First-principles data

r²SCAN with a full core hole predicts that an O atom (of a hydroxyl; neighbours Ga at 1.97 Å (which has 5 O), In at 2.13 Å (4 O), In at 2.60 Å (6 O); H at 0.988 Å; 0.99 Å from the defect) at interstitial H (charge +1; as a hydroxyl; nearest metals Ga at 2.5 Å, In at 2.6 Å, In at 2.9 Å, In at 3.0 Å and In at 3.1 Å) in a-InGaO (In:Ga = 3:1) (1 eV smearing, energy calibration from the experimental ZnO peak position) (remark: such values missed their lab check; a learned potential made the glass) has a X-ray absorption onset E_onset at the O K edge (0.25 Mb criterion) of 533.43 eV, a center of gravity of the O K-edge absorption from 528 to 548 eV of 539.38 eV, a location of the 1st of 3 maxima in the O K-edge absorption cross-section of 535.5 eV, an energy of the 2nd of 3 maxima in the oxygen K-edge X-ray absorption spectrum of 537.9 eV and an energy of the 3rd of 3 absorption maxima at the oxygen K edge of 542.1 eV.
r²SCAN with a full core hole gives an O atom (neighbours Zn at 1.90 Å (which has 4 O), Ga at 1.92 Å (4 O), Zn at 2.02 Å (4 O), Zn at 2.04 Å (4 O)) in reduced-density amorphous InGaZnO4 (ρ = 5.24 g cm⁻³) (pristine, quenched model 7, 1 eV broadening, energies calibrated against the measured ZnO peak) (remark: such values missed their lab check; a learned potential made the glass) a X-ray absorption onset E_onset at the O K edge (0.25 Mb criterion) of 532.74 eV, a center of gravity of the O K-edge absorption from 528 to 548 eV of 538.71 eV and an oxygen K-shell absorption peak energy Ep (only peak) of 535.5 eV.
r²SCAN with a full core hole predicts that an O atom (neighbours Ga at 1.84 Å (which has 4 O), Zn at 1.91 Å (4 O), In at 2.15 Å (5 O)) in amorphous In-Ga-Zn oxide (In:Ga:Zn = 1:2:1) (defect-free, quenched sample 6, 1 eV broadening, energy scale calibrated to ZnO's measured peak) (remark: such values missed their lab check; a learned potential made the glass) has a X-ray absorption onset E_onset at the O K edge (0.25 Mb criterion) of 532.01 eV, a center of gravity of the O K-edge absorption from 528 to 548 eV of 538.35 eV, a location of the 1st of 4 maxima in the O K-edge absorption cross-section of 533.9 eV, an energy of the 2nd of 4 maxima in the oxygen K-edge X-ray absorption spectrum of 536.3 eV, an energy of the 3rd of 4 absorption maxima at the oxygen K edge of 542.1 eV and an O K-edge XAS peak position (4th of 4 peaks) of 545.2 eV.
r²SCAN with a full core hole gives the mean spectrum of 8 random O atoms in a-InZnO (In:Zn = 2:1) (pristine, quenched model 1, 1 eV broadening, energies calibrated against the measured ZnO peak) (remark: such values missed their lab check; a learned potential made the glass) a X-ray absorption onset E_onset at the O K edge (0.25 Mb criterion) of 531.47 eV, a center of gravity of the O K-edge absorption from 528 to 548 eV of 538.31 eV and an oxygen K-shell absorption peak energy Ep (only peak) of 534.4 eV.
r²SCAN with half a core hole predicts that an O atom (neighbours Ga at 1.85 Å (which has 4 O), Ga at 2.01 Å (5 O), In at 2.04 Å (6 O)) in amorphous indium gallium zinc oxide with an atomic ratio of In:Ga:Zn = 1:4:1 (pristine, quenched model 7, 1 eV broadening, energies calibrated against the measured ZnO peak) (remark: such values missed their lab check; a learned potential made the glass) has a X-ray absorption onset E_onset at the O K edge (0.25 Mb criterion) of 532.26 eV, a center of gravity of the O K-edge absorption from 528 to 548 eV of 539.11 eV, a location of the 1st of 2 maxima in the O K-edge absorption cross-section of 534.2 eV and an energy of the 2nd of 2 maxima in the oxygen K-edge X-ray absorption spectrum of 538.4 eV.
LAK with a full core hole on r²SCAN geometries gives an O atom (neighbours Zn at 1.90 Å (which has 4 O), Zn at 1.91 Å (4 O), Zn at 1.96 Å (4 O), In at 2.17 Å (6 O)) in a-InZnO (In:Zn = 1:3) (pristine, quenched model 5, 1 eV broadening, energies calibrated against the measured ZnO peak) (remark: such values missed their lab check; a learned potential made the glass) a X-ray absorption onset E_onset at the O K edge (0.25 Mb criterion) of 532.62 eV, a center of gravity of the O K-edge absorption from 528 to 548 eV of 538.89 eV, a location of the 1st of 2 maxima in the O K-edge absorption cross-section of 534.7 eV and an energy of the 2nd of 2 maxima in the oxygen K-edge X-ray absorption spectrum of 538.0 eV.
r²SCAN with half a core hole gives the mean spectrum of 56 random O atoms in a-InZnO (In:Zn = 1:2) (defects: none, broadening: 1 eV, energy calibration: ZnO peak (expt.)) (remark: such values missed their lab check; a learned potential made the glass) a X-ray absorption onset E_onset at the O K edge (0.25 Mb criterion) of 531.49 eV, a center of gravity of the O K-edge absorption from 528 to 548 eV of 538.56 eV, a location of the 1st of 2 maxima in the O K-edge absorption cross-section of 534.3 eV and an energy of the 2nd of 2 maxima in the oxygen K-edge X-ray absorption spectrum of 537.5 eV.
r²SCAN with half a core hole gives an O atom (neighbours Ga at 1.92 Å (which has 4 O), Ga at 2.15 Å (5 O), In at 2.17 Å (5 O), In at 2.26 Å (6 O)) in amorphous indium gallium zinc oxide with an atomic ratio of In:Ga:Zn = 2:3:1 (pristine, quenched model 7, 1 eV broadening, energies calibrated against the measured ZnO peak) (remark: such values missed their lab check; a learned potential made the glass) a X-ray absorption onset E_onset at the O K edge (0.25 Mb criterion) of 531.92 eV, a center of gravity of the O K-edge absorption from 528 to 548 eV of 538.80 eV, a location of the 1st of 4 maxima in the O K-edge absorption cross-section of 533.4 eV, an energy of the 2nd of 4 maxima in the oxygen K-edge X-ray absorption spectrum of 536.1 eV, an energy of the 3rd of 4 absorption maxima at the oxygen K edge of 537.7 eV and an O K-edge XAS peak position (4th of 4 peaks) of 546.1 eV.